Calculated properties

crystal  system  method  remark  bond distance of the new C–Al bond in the final state [Å]
fluorinated α-Al2O3(0001), with 15.3 F per nm²  ligand transfer F* + Al(C2H5)3 → C2H5* + AlF(C2H5)2, which hands C2H5 to a top Al atom (originally bonded to 3 O and 3 F), 1.37 nm² cell  r2SCAN+rVV10  a surface atom is also pulled from its site; the product has a lower form  1.91